DFT results

GaCo$_6$Mn$_5$ (space group Cmmm)
functional: DFT (r2SCAN)
volume per atom: 11.4 A^3/atom

Na2CoGeO4 (space group Pc)
functional: r2SCAN+U
ΔH$_f$: -1.84 eV per atom

HfGe (space group Pnma)
functional: DFT (r2SCAN)
net spin moment: 0.00 μB per atom

V$_2$BC (space group Cmcm)
functional: DFT (PBEsol)
ΔH$_f$: -0.71 eV per atom